Calculated properties

LAK on r2SCAN geometries gives a Zn atom (bonded to 4 O at 1.90 to 2.06 Å) in low-density non-crystalline InGaZnO$_4$ (mass density 5.24 g/cm³) (defect-free, melt-quenched sample 3) (remark: such values missed their lab check; a learned potential made the glass) a zinc-67 quadrupolar coupling C_Q of 13.3 MHz.